Computed values

r2SCAN+U shifted to the HSE06 gap predicts that CuMn2Ti3(PO4)6 (space group P1, No. 1) has a n(589 nm) at 55° from c of 1.76, a n(589 nm) at 38° from c of 1.77 and a n (λ = 589 nm, E at 24° to a) of 1.79.

r2SCAN+rVV10 gives C14H12BrNO2 (space group Pc, No. 7) a 2p-projected electron count per C site in the occupied bands of 2.7, a VBM-referenced center of mass of the occupied C 2p partial DOS of -5.32 eV, a 1s-projected electron count per H site in the occupied bands of 0.7, a VBM-referenced center of mass of the occupied H 1s partial DOS of -6.20 eV, a 2p-projected electron count per O site in the occupied bands of 4.4 and a VBM-referenced center of mass of the occupied O 2p partial DOS of -4.93 eV.

r²SCAN predicts that SrPtAs2 (space group Cmcm) has an average Bader volume per Sr atom of 18.8 Å^3, an average Bader volume per Pt atom of 23.0 Å^3 and an average Bader volume per As atom of 23.3 Å^3.

HSE06 predicts that Mn2WO5 (space group C2/c, No. 15) has a magnitude of the largest Mn magnetic moment within atomic spheres of 4.09 μB.